Calculated properties

We ran r²SCAN on trigonal barium hafnium iridium oxide Ba2HfIrO6 (space group P-3m1, trigonal) and found that its volumetric mass density is 8.67 g/cm³, its energy relative to competing phases is 44 meV/atom, its E_coh per atom is 6.17 eV atom⁻¹ and its D(E_F) is 0.36 per eV per atom.
We ran r²SCAN on rhombohedral indium ruthenium oxide InRuO3 (space group R32, rhombohedral) and found that its volumetric mass density is 7.40 g/cm³, its energy relative to competing phases is 189 meV/atom, its E_coh per atom is 4.72 eV atom⁻¹ and its D(E_F) is 0.05 per eV per atom.
When Si9CO20 (space group I-4) is calculated with PBE0, the volumetric mass density is 2.31 g/cm³ and the energy relative to competing phases is 53 meV/atom.
We ran r2SCAN+rVV10 on tetragonal hafnium nickel arsenide HfNiAs2 (space group P42/mmc, tetragonal) and found that its volumetric mass density is 9.51 g/cm³, its energy relative to competing phases is 223 meV/atom, its E_coh per atom is 4.98 eV atom⁻¹ and its D(E_F) is 0.62 per eV per atom.
When triclinic HI2O5F (space group P1, triclinic) is calculated with r2SCAN+rVV10, the volumetric mass density is 4.81 g/cm³, the energy relative to competing phases is 41 meV/atom and the E_coh per atom is 2.85 eV atom⁻¹.
When triclinic PON (phosphorus oxynitride) (space group P1, triclinic) is calculated with r²SCAN, the volumetric mass density is 2.15 g/cm³ and the E_coh per atom is 4.71 eV atom⁻¹.
We ran r²SCAN on orthorhombic BaWCu2 intermetallic (space group Pmma, orthorhombic) and found that its volumetric mass density is 8.10 g/cm³, its energy relative to competing phases is 83 meV/atom, its E_coh per atom is 4.39 eV atom⁻¹ and its D(E_F) is 0.50 per eV per atom.
We ran r²SCAN on orthorhombic NbGe2 (niobium digermanide) (space group Fddd, orthorhombic) (non-spin-polarized) and found that its volumetric mass density is 8.08 g/cm³, its E_coh per atom is 5.02 eV atom⁻¹ and its D(E_F) is 0.334 per eV per atom. Experimentally, NbGe2 (CrSi2 type, P6222) has a density of 8.295 g/cm³ (X-ray density).
When Cu2FeF6 (space group P-1) is calculated with r2SCAN+U, the volumetric mass density is 3.89 g/cm³, the energy relative to competing phases is 76 meV/atom and the D(E_F) is 0.13 per eV per atom.
When In7Ge3 (space group P-3) is calculated with r²SCAN, the volumetric mass density is 6.64 g/cm³, the E_coh per atom is 2.81 eV atom⁻¹ and the D(E_F) is 0.32 per eV per atom.
We ran r²SCAN on orthorhombic tantalum cobalt boride Ta2CoB2 (space group Immm, orthorhombic) and found that its volumetric mass density is 13.43 g/cm³, its energy relative to competing phases is 29 meV/atom, its E_coh per atom is 7.30 eV atom⁻¹ and its D(E_F) is 0.39 per eV per atom.
When hexagonal Zr2Ir3Pt3 intermetallic (space group P63/mmc, hexagonal) is calculated with r²SCAN, the volumetric mass density is 17.61 g/cm³, the energy relative to competing phases is 36 meV/atom, the E_coh per atom is 7.15 eV atom⁻¹ and the D(E_F) is 0.56 per eV per atom.
When Rh2PdSi3 (space group P21/c) is calculated with r²SCAN, the volumetric mass density is 7.79 g/cm³, the energy relative to competing phases is -7 meV/atom and the D(E_F) is 0.18 per eV per atom.
When rhombohedral titanium molybdenum carbide TiMoC2 (space group R-3m, rhombohedral) is calculated with r²SCAN, the volumetric mass density is 6.85 g/cm³, the energy relative to competing phases is 109 meV/atom, the E_coh per atom is 6.91 eV atom⁻¹ and the D(E_F) is 0.31 per eV per atom.
We ran r²SCAN on monoclinic InGe3N3 (space group P21/c, monoclinic) and found that its volumetric mass density is 5.53 g/cm³, its energy relative to competing phases is 89 meV/atom, its E_coh per atom is 4.09 eV atom⁻¹ and its D(E_F) is 0.06 per eV per atom.
When triclinic PdCu2Bi intermetallic (space group P1, triclinic) is calculated with r2SCAN+rVV10, the volumetric mass density is 10.86 g/cm³, the energy relative to competing phases is 26 meV/atom, the E_coh per atom is 3.94 eV atom⁻¹ and the D(E_F) is 0.38 per eV per atom.
We ran r2SCAN+U+rVV10 on triclinic yttrium cobalt titanium iodide YCoTiI7 (space group P-1, triclinic) and found that its volumetric mass density is 4.96 g/cm³.
When hexagonal VSe (vanadium monoselenide) (space group P63/mmc, hexagonal) is calculated with r2SCAN+rVV10, the volumetric mass density is 5.94 g/cm³, the energy relative to competing phases is -112 meV/atom and the E_coh per atom is 4.88 eV atom⁻¹.
When trigonal Co4Rh5Pt intermetallic (space group P-3m1, trigonal) is calculated with r²SCAN, the volumetric mass density is 12.17 g/cm³, the energy relative to competing phases is 60 meV/atom, the E_coh per atom is 5.17 eV atom⁻¹ and the D(E_F) is 0.87 per eV per atom.
We ran r²SCAN on Y2CoVN4 (space group C2) and found that its volumetric mass density is 5.61 g/cm³, its energy relative to competing phases is 188 meV/atom and its E_coh per atom is 5.74 eV atom⁻¹.
We ran r2SCAN+rVV10 on orthorhombic lanthanum bismuth sulfide La2BiS5 (space group Pbam, orthorhombic) and found that its volumetric mass density is 5.76 g/cm³, its E_coh per atom is 5.01 eV atom⁻¹ and its D(E_F) is 0.403 per eV per atom.
We ran r²SCAN on trigonal indium iridium oxide InIrO (space group P-3, trigonal) and found that its volumetric mass density is 12.48 g/cm³, its energy relative to competing phases is 125 meV/atom, its E_coh per atom is 5.07 eV atom⁻¹ and its D(E_F) is 0.44 per eV per atom.
When orthorhombic SbSI (antimony sulfoiodide) (space group Pnma, orthorhombic) is calculated with r²SCAN, the volumetric mass density is 4.88 g/cm³, the energy relative to competing phases is -28 meV/atom and the E_coh per atom is 2.62 eV atom⁻¹. Experimentally, SbSI (Pnma) has a density of 5.33 g/cm³ (308 K, X-ray).
We ran r²SCAN on MgMn3Ni4 (space group Im-3m) and found that its volumetric mass density is 6.99 g/cm³, its energy relative to competing phases is 6 meV/atom, its E_coh per atom is 4.00 eV atom⁻¹ and its D(E_F) is 0.36 per eV per atom.